{"compound": "SrAg2GeSe4", "space_group": "I222", "method": "r2SCAN+rVV10", "theoretical density [g/cc]": 5.72, "atomization energy per atom [eV/atom]": 3.68}
{"compound": "K2LiCoF6", "space_group": "P-3m1", "method": "r2SCAN+U", "theoretical density [g/cc]": 3.23, "energy relative to competing phases [meV atom⁻¹]": 47}
{"compound": "Sr2ZnP2", "space_group": "P-6m2", "method": "DFT (PBE)", "theoretical density [g/cc]": 3.85, "energy relative to competing phases [meV atom⁻¹]": 83, "atomization energy per atom [eV/atom]": 3.08, "electronic DOS g(EF) [per eV per atom]": 0.07}
{"compound": "SbOI", "space_group": "C2/m", "method": "r2SCAN+rVV10", "theoretical density [g/cc]": 5.93, "atomization energy per atom [eV/atom]": 3.30}